Simulation summary

| compound | space group | theory | formation energy from the elements [eV atom⁻¹] | measured |
|---|---|---|---|---|
| AgSi2As3 | Imm2 | r2SCAN | -0.02 | - |
| TlScZr3Ti4O16 | P1 | r2SCANh | -3.32 | - |
| Mg3Sn6As8 | P4332 | r2SCAN+rVV10 | -0.23 | - |
| RuPt2 | P6_3/mmc | r2SCAN | 0.04 | - |
| orthorhombic CuGeO3 | - | r2SCAN | -1.36 | - |
| GeO2 | I41/amd | HSE06 | -1.63 | GeO2 (phase not stated): formation enthalpy -538 kJ/mol (298 K) |
| Ge4Se3S | R3m | r2SCAN+rVV10 | -0.24 | - |
| CsScHf7O16 | P1 | r2SCAN0 | -3.71 | - |
| SrTeO3 | P21/c | HSE06 | -1.95 | - |
| Ge4Te3Se | P2/c | r2SCAN+rVV10 | -0.05 | - |
| Li3GeAs3Te7 | P1 | r2SCAN | -0.36 | - |
| Ni4Ga3Al | Im-3m | r2SCAN | -0.44 | - |
| SrSbO3 | P2_1/c | r2SCAN | -2.20 | - |
| ScSbS3 | Pnma | r2SCAN | -1.25 | - |
| Nb4VBe2Si | I4/mcm | r2SCAN | -0.36 | - |
| SiAs | R3m | r2SCAN+rVV10 | -0.10 | - |